Simulation summary

HSE06 gives an O vacancy near the interface of HfO2/SiO2 on Si(110) (0.2 Å into the amorphous SiO2 from interface 1, the upper (110) face of Si against SiO2, at a site bonded to 2 Si) (remark: one site in one model; one charge is only metastable; not converged with the cell's size; this method missed its lab check) an energy of the 0/-2 charge transition level above the valence-band maximum of silicon of 2.20 eV, a depth of the (0/-2) transition level below the Si conduction band edge of -1.07 eV, a 0/-2 CTL referenced to the VBM of amorphous SiO2 of 5.74 eV, an energy from the 0/-2 transition level up to the amorphous SiO2 CBM of 1.73 eV, a 0/-2 CTL referenced to the VBM of amorphous HfO2 of 5.05 eV and an energy from the 0/-2 transition level up to the amorphous HfO2 CBM of 0.50 eV.
r2SCAN+rVV10//rev-vdW-DF2 predicts that cleavage of Ni(CH2CHCH2)2* into Ni(CH2CHCH2)(CH2CHCH)* + H* on a δ-Ni2Si(100) slab (cell axes b < a < c) terminated by Ni and pre-covered by 5.7 Cl per nm² (lateral cell area: 1.05 nm²) (remark: the same calculation in rev-vdW-DF2 missed its lab check on clean surfaces' barriers; it binds differently on the clean surface) has a ΔE_a,app (covered − clean), with gas-phase reference states of 1.65 eV.
r2SCAN gives an O atom (bonded to 1 In, 1 Ga and 2 Zn; 2.59 Å from the defect) at interstitial H (charge +1; as a hydroxyl; nearest metals Zn at 2.2 Å, In at 2.4 Å, In at 2.6 Å, Ga at 2.6 Å and In at 2.9 Å) in amorphous In-Ga-Zn oxide (In:Ga:Zn = 3:1:1) (remark: such values missed their lab check; a learned potential made the glass) a C_Q (e²qQ/h) of ¹⁷O of -1.77 MHz and an asymmetry parameter η of the electric field gradient tensor of 0.39.
r2SCAN+rVV10 gives a bilayer of BiTeI (I-Bi-Te from the bottom) on BiTeI (Te-Bi-I from the bottom) with its upper layer shifted 5/12 of the cell's long diagonal from AbC CbA stacking (sites lettered from the bottom, anions in capitals, AbC AcB is at 1/3) (remark: not checked against measurements) an energy difference relative to the AbC AcB stacking configuration of 9.54 meV per unit cell, a van der Waals gap (distance between facing atomic planes) of 3.439 Å and an electrostatic potential jump from the vacuum below to the vacuum above of 1.5 mV.
ωB97M-V//ωB97X-D3(BJ) predicts that the reactant complex of the gas-phase protolysis MoO2(acac)2 + HCl → MoO2(acac)Cl + Hacac (singlet; Hacac: acetylacetone (enol), acac: acetylacetonate) (remark: not checked against measurements) has a ΔH(298 K) relative to separated reactants of -29.7 kJ/mol.
HSE06 gives Cl on O's site next to a vacancy of O in monoclinic ZrO2 [P21/c] (charge 0, spin 1/2, on the O site with 3 Zr at a mean 2.09 Å and the O site with 3 Zr at a mean 2.09 Å, about C1 symmetry, nucleus: Zr with 7 O at 2.07 to 2.27 Å, 3.09 Å from the atom with the most spin) a site spin magnetisation (Voronoi-cell integration) of 0.179 electrons, a s-orbital spin population in the atom's PAW sphere of 0.011 electrons, an atomic p spin population ρ_p (PAW sphere) of 0.001 electrons, an atomic d spin population ρ_d (PAW sphere) of 0.118 electrons and a f-projected spin magnetization within the atom's PAW sphere of 0.001 electrons.
r2SCAN on HSE06 geometries gives a native O interstitial complexed with La incorporated on the Al sublattice in sapphire (Al2O3) (charge +1, spin 1/2, about C1 symmetry, nucleus: O with 3 Al at 1.81 to 1.93 Å and 1 La at 2.16 Å, 2.4 Å from the atom with the most spin) (remark: in a test radical the isotropic part was over 25% off the all-electron value) an a_iso(¹⁷O) of -5.34 MHz and a uniaxial hyperfine constant b of the oxygen-17 nucleus (A∥ = a + 2b) of -5.28 MHz.
r2SCAN predicts that B diffusion in bulk fcc Cu (remark: this method missed its lab check) has a total activation energy for diffusion of 0.96 eV.
binary-encounter-Bethe (BEB) theory on G0W0 levels//ωB97X-D3(BJ) gives gaseous Ru(PF3)3 (name: tris(trifluorophosphine)ruthenium) (remark: not checked against measurements; a ground state's spin is unsure) a peak electron-impact total ionization cross section (TICS) of 24.0 Å² and an E(σ_max) for electron-impact ionization of 100 eV.
r2SCAN+rVV10 gives the band of the Hf-Cl stretch of Cl bonded to Hf (one mode per cell) at the reacting site after the step La-O-H* + HfCl4 → La-O-HfCl3* + HCl (earlier: LaCp3 binds at O-H and loses Cp as CpH, then H2O replaces the grafted group's Cp with OH, releasing CpH (twice)) on α-cristobalite SiO2(101) with 4.9 single silanols per nm² (1.6 nm² cell) (remark: such values missed their lab check in r2SCAN+rVV10; the product may have lower forms; less sure, as it couples to atoms that were held) a wave number (harmonic) of 359 cm-1 and a ν̃_harm with H replaced by ²H of 358 cm-1.
optB88-vdW//rev-vdW-DF2 gives the reaction 22 HfSi(s) + Hf(CH3)2Cp2(g) → 11 HfSi2(s) + 12 HfC(s) + 8 H2(g) (remark: this method missed its lab check, putting depositions too far uphill) an E_elec(products) − E_elec(reactants) of -7.39 eV, a free energy of reaction, ΔG_r, at 200 °C and a partial pressure of 1 bar for each gas of -13.08 eV, a free energy of reaction, ΔG_r, at 300 °C and a partial pressure of 1 bar for each gas of -13.83 eV and a free energy of reaction, ΔG_r, at 400 °C and a partial pressure of 1 bar for each gas of -14.63 eV.
r2SCAN gives Se on S's site next to Ti on Mo's site in 2H-MoS2 [P63/mmc] (2H polytype, at the measured lattice, charge -2, atom: Mo with 5 S at 2.39 to 2.40 Å and 1 Se at 2.52 Å, 2.5 Å from the defect) a Mo Bader charge q (ground state) of 1.17 e and a Mo Bader charge variation ΔQ with respect to the perfect lattice of -0.07 e.
LAK on r2SCAN geometries predicts that an H atom (neighbours In at 1.81 Å (which has 5 O), Zn at 2.19 Å (4 O); nearest O at 2.47 and 2.59 Å) at interstitial H (charge -1; as H on metal; nearest metals In at 1.8 Å, Zn at 2.2 Å, Zn at 2.5 Å, In at 2.7 Å and In at 3.0 Å) in a-InZnO (In:Zn = 2:1) (remark: such values missed their lab check, which had only other elements; a learned potential made the glass; usually not the lowest form at this charge; includes a lasting rearrangement of the glass) has a ²H QCC (C_Q) of 0.050 MHz and an asymmetry parameter η of the electric field gradient tensor of 0.03.
HSE06 on r2SCAN geometries predicts that an O atom (bonded to 3 Ga and 1 Zn; 2.90 Å from the defect) at an O vacancy holding two H (charge +2; as one H on metal and a hydroxyl; the missing O was bonded to 3 Ga; nearest metals Ga at 1.9 Å, Ga at 2.0 Å, Ga at 2.1 Å, Zn at 3.0 Å and Ga at 3.1 Å) in a-GaZnO (Ga:Zn = 5:1) (remark: such values missed their lab check; a learned potential made the glass) has a C_Q (e²qQ/h) of ¹⁷O of 4.94 MHz.
HSE06 gives N on Si's site with added H near the interface of nitrided SiO2 on Si(001) (2.6 Å into the Si from interface 1) (remark: one site in one model; includes a wider rearrangement of the stack; its rebonding leaves an atom further out short of a bond; the passivant doesn't stay bonded at the defect; not checked against measurements) a binding energy (positive = bound) relative to interstitial H located 8.6 Å into the Si, with the Fermi level at the Si valence band maximum of 2.63 eV.
r2SCAN gives an O atom (bonded to 4 In; 2.93 Å from the defect) at interstitial H (charge -1; as H on metal; nearest metals In at 1.8 Å, In at 1.9 Å, In at 3.0 Å, In at 3.1 Å and In at 3.1 Å) in amorphous In-Ga oxide (In:Ga = 3:1) (remark: such values missed their lab check; a learned potential made the glass; usually not the lowest form at this charge) a C_Q (e²qQ/h) of ¹⁷O of -1.91 MHz and an asymmetry parameter η of the electric field gradient tensor of 0.66.